Calculated properties

Co₃ZnO₇ in R3̄, rhombohedral, at T = 600 K by r2SCAN+U → median speed (heat carriers along the worst direction) 3.1 km/s, median lifetime (heat carriers along the worst direction) 25 ps
PtSrO₃ in Cmcm, orthorhombic, at T = 300 K by r²SCAN → median speed (heat carriers along the worst direction) 2.1 km/s, median lifetime (heat carriers along the worst direction) 28 ps
HfNBr in Pmmn, orthorhombic, at T = 600 K by r2SCAN+rVV10 → median speed (heat carriers along the best direction) 2.1 km/s, median lifetime (heat carriers along the best direction) 3.9 ps
γ-InSe, at T = 600 K by r2SCAN+rVV10 → median speed (heat carriers along the worst direction) 0.95 km/s, median lifetime (heat carriers along the worst direction) 33 ps
PtSeS in P21/m, at 300 K by r2SCAN+rVV10 → median speed (heat carriers along the best direction) 2.2 km/s, median lifetime (heat carriers along the best direction) 36 ps
WO₈P₂ in C2/m, monoclinic, at T = 300 K by r2SCAN+rVV10 → median speed (heat carriers along the best direction) 2.6 km/s, median lifetime (heat carriers along the best direction) 7.7 ps
BaNiO2 in Cmcm, at 300 K by r2SCAN+U → median speed (heat carriers along the worst direction) 1.8 km/s, median lifetime (heat carriers along the worst direction) 3.2 ps
InSbSe in Cm, at 300 K by r2SCAN+rVV10 → median speed (heat carriers along the best direction) 1.3 km/s, median lifetime (heat carriers along the best direction) 21 ps
CsDyZnTe3 in Cmcm, at 300 K by r2SCAN+rVV10 → median speed (heat carriers along the best direction) 1.2 km/s, median lifetime (heat carriers along the best direction) 12 ps
SrAuScS3 in P21/m, at 300 K by r²SCAN → median speed (heat carriers along the worst direction) 1.2 km/s, median lifetime (heat carriers along the worst direction) 9.7 ps
MoHfO₄ in C2/m, monoclinic, at T = 300 K by r2SCAN+U → median speed (heat carriers along the best direction) 3.3 km/s, median lifetime (heat carriers along the best direction) 9.3 ps
MgB₂C₂ in Pnnm, orthorhombic, at T = 300 K by r²SCAN → median speed (heat carriers along the worst direction) 4.3 km/s, median lifetime (heat carriers along the worst direction) 6.9 ps